Calculated properties

Within r²SCAN, TmNi6Si4 (P-6m2) is found to have a ΔHf of -0.7 eV/atom.

NdRh3H6 (Cm) was studied in r²SCAN, where its ΔHf equals -0.3 eV/atom.

Within r²SCAN, Sr3MgNb2O9 (P-3m1) is found to have a ΔHf of -3.2 eV/atom.

Within HSE06, HAsO3 (P21/c) is found to have a ΔHf of -1.1 eV/atom.

TaNb3 (Fm-3m) was studied in r²SCAN, where its ΔHf equals 0.0 eV/atom.

Within r²SCAN, Ca2FeIrO6 (P21/c) is found to have a ΔHf of -2.1 eV/atom.

Within r2SCAN+rVV10, Al14Sr12O33 (#82) is found to have a ΔHf of -3.3 eV/atom.

Within r²SCAN, Zr5Te4 (I4/m) is found to have a ΔHf of -1.0 eV/atom.

Within r2SCAN+rVV10, SnZn3Cs2P4 (#21) is found to have a ΔHf of -0.4 eV/atom.

Within r2SCANh, Ca4SrO5 (#12) is found to have a ΔHf of -3.1 eV/atom.

Within r2SCAN+rVV10, Bi2Pb2O2S3 (#12) is found to have a ΔHf of -0.9 eV/atom.

Within r²SCAN, Fe3Se8 (#148) is found to have a ΔHf of -0.2 eV/atom.

GaKTe2 (#122) was studied in HSE06+D3, where its ΔHf equals -0.8 eV/atom.

CaPdIn (P-62m) was studied in r2SCAN+rVV10, where its ΔHf equals -0.7 eV/atom.

CaSb2Te4 (R-3m) was studied in r²SCAN, where its ΔHf equals -0.6 eV/atom.

Within r2SCAN+rVV10, PdNi2S4 (#74) is found to have a ΔHf of -0.4 eV/atom.

Zn2SiO4 phase III was studied in HSE06, where its ΔHf equals -2.2 eV/atom. Experiment gives Zn2SiO4 (willemite, R-3) a formation enthalpy of -1636.5 kJ/mol (298 K).

NbO(AsO4) (P4/n) was studied in r2SCAN+rVV10, where its ΔHf equals -2.2 eV/atom.

Within r2SCAN+U+rVV10, CoCsO2 (#14) is found to have a ΔHf of -1.4 eV/atom.

CaSbO3 (R3) was studied in r²SCAN, where its ΔHf equals -2.2 eV/atom.

Within r2SCAN+rVV10, HgCu2SiTe2Se2 (#42) is found to have a ΔHf of -0.2 eV/atom.

YZr2N2 (Immm) was studied in r²SCAN, where its ΔHf equals -1.6 eV/atom.

Within r2SCAN+rVV10, PN2H (#19) is found to have a ΔHf of -0.5 eV/atom.

Within r²SCAN, RaSi6N8 (#44) is found to have a ΔHf of -1.3 eV/atom.